Simulation summary

Task: estimate the r²SCAN+rVV10 result for neutral antisite W on the Mo sublattice (W_Mo) (next to 4 S and 2 Te) in Mo2 S5 Te3 W2 (space group Pm) (24-atom host supercell).
Answer: mean outward shift of the defect site's first shell of neighbours -0.002 Å and largest shift of a host atom 0.007 Å